Calculated properties

r2SCAN+rVV10 predicts that the reaction Zr-O + H2 → Zr-H + H-O of one molecule with one Zr-O bond in a-Zr2Al2O7 (at one 2 Å bond picked for a low product, with the attacked Zr bonded to 6 O, and the leaving O to 3 Zr at angles of 103° and 126° to the bond, at the transition state) (remark: a learned potential made the glass; other bonds change too; the attacked bond doesn't fully break) has an imaginary frequency ωi of the unstable mode in an otherwise rigid glass of 930 cm⁻¹, a r(Zr_attacked–O_leaving) of 2.12 angstrom, a separation between the Zr under attack and the incoming molecule's attacking H of 2.15 angstrom, a H–H separation between the attacking and transferring atoms of the molecule of 1.02 angstrom and a d(O_leaving–H_transferred) of 1.24 angstrom.

r2SCAN+rVV10 predicts that the reaction Si-O + HCl → Si-Cl + H-O of one molecule with one Si-O bond in amorphous SiO2 (densified) (at the activated complex for one 1.65 Å bond taken because it yields a low product, the attacked Si being bonded to 4 O and the leaving O to 2 Si at an angle of 123° to that bond) (remark: the glass is a bond-switching model) has an imaginary frequency ωi of the unstable mode in an otherwise rigid glass of 419 cm⁻¹, a r(Si_attacked–O_leaving) of 1.78 angstrom, a Si–Cl distance (attacked atom to the molecule's Cl) of 2.49 angstrom, a distance between the Cl of the molecule and the transferred H of 1.40 angstrom and a d(O_leaving–H_transferred) of 1.40 angstrom.

r2SCAN+rVV10 gives the reaction Si-O + H2 → Si-H + H-O of one molecule with one Si-O bond in amorphous Si4O5N2 (at one 1.63 Å bond picked as typical, with the attacked Si bonded to 2 O and 2 N, and the leaving O to 2 Si at an angle of 152° to the bond, at the transition state) (remark: a learned potential made the glass; the highest of 2 saddles) an imaginary frequency ωi of the unstable mode in an otherwise rigid glass of 977 cm⁻¹, a r(Si_attacked–O_leaving) of 1.85 angstrom, a separation between the Si under attack and the incoming molecule's attacking H of 1.62 angstrom, a H–H separation between the attacking and transferring atoms of the molecule of 1.17 angstrom and a d(O_leaving–H_transferred) of 1.12 angstrom.

r2SCAN+rVV10 predicts that the reaction Si-H + NH3 → Si-NH2 + H2 of one molecule with one Si-H bond in hydrogenated amorphous silicon, with 10% H (modelled as H12Si108) (at one 1.5 Å bond picked for a low transition state, with the attacked Si bonded to H at 1.50, Si at 2.32, Si at 2.36 and Si at 2.37 Å, and the leaving H to 1 Si, at the transition state) (remark: a learned potential made the glass; the highest of 2 saddles) has an imaginary frequency ωi of the unstable mode in an otherwise rigid glass of 143 cm⁻¹, a r(Si_attacked–H_leaving) of 1.76 angstrom, a Si–N distance (attacked atom to the molecule's N) of 1.96 angstrom, a distance between the N of the molecule and the transferred H of 1.03 angstrom and a H···H separation (leaving atom to transferred atom) of 2.38 angstrom.

r2SCAN+rVV10 predicts that the reaction Si-C + HBr → Si-Br + H-C of one molecule with one Si-C bond in amorphous SiOCN with 11% H (modelled as Si40O40N18C10H14) (at one 1.98 Å bond picked for a low transition state and for a low product, with the attacked Si bonded to 2 O, 1 N and 1 C, and the leaving C to 2 H and 2 Si at angles of 97°, 109° and 140° to the bond, at the transition state) (remark: the glass is a bond-switching model) has an imaginary frequency ωi of the unstable mode in an otherwise rigid glass of 328 cm⁻¹, a r(Si_attacked–C_leaving) of 2.09 angstrom, a Si–Br distance (attacked atom to the molecule's Br) of 3.44 angstrom, a distance between the Br of the molecule and the transferred H of 1.86 angstrom and a d(C_leaving–H_transferred) of 1.28 angstrom.

r2SCAN+rVV10 gives the reaction Zr-O + NH3 → Zr-NH2 + H-O of one molecule with one Zr-O bond in a-ZrSiO4 (transition state, typical 2.24 Å bond, attacked Zr [6 O], leaving O [1 Si, 2 Zr, 106° and 129° to the bond]) (remark: a learned potential made the glass; other bonds change too; the attacked bond doesn't fully break) an imaginary frequency ωi of the unstable mode in an otherwise rigid glass of 577 cm⁻¹, a r(Zr_attacked–O_leaving) of 3.25 angstrom, a Zr–N distance (attacked atom to the molecule's N) of 2.34 angstrom, a distance between the N of the molecule and the transferred H of 1.73 angstrom and a d(O_leaving–H_transferred) of 0.98 angstrom.

r2SCAN+rVV10 gives the reaction Mg-O + HF → Mg-F + H-O of one molecule with one Mg-O bond in a-MgAl2O4 (at one 2.01 Å bond picked for a low transition state, with the attacked Mg bonded to 5 O, and the leaving O to 2 Al and 1 Mg at angles of 98° and 151° to the bond, at the transition state) (remark: a learned potential made the glass; the attacked bond doesn't fully break) an imaginary frequency ωi of the unstable mode in an otherwise rigid glass of 48 cm⁻¹, a r(Mg_attacked–O_leaving) of 2.10 angstrom, a Mg–F distance (attacked atom to the molecule's F) of 2.86 angstrom, a distance between the F of the molecule and the transferred H of 1.02 angstrom and a d(O_leaving–H_transferred) of 1.39 angstrom.

r2SCAN+rVV10 predicts that the reaction Si-C + H2S → Si-SH + H-C of one molecule with one Si-C bond in OSG (SiCOH) with a Si-CH2-Si to Si-O-Si ratio of 1:3 (Si32C16O48H32 cell) (at the top of the barrier for cleaving one typical 1.85 Å bond between the attacked Si center with 2 O and 2 C ligands and a leaving C connected to 2 H and 2 Si at 110, 110 and 111 degrees to that bond) (remark: the glass is a bond-switching model) has an imaginary frequency ωi of the unstable mode in an otherwise rigid glass of 337 cm⁻¹, a r(Si_attacked–C_leaving) of 2.21 angstrom, a Si–S distance (attacked atom to the molecule's S) of 2.65 angstrom, a distance between the S of the molecule and the transferred H of 1.90 angstrom and a d(C_leaving–H_transferred) of 1.21 angstrom.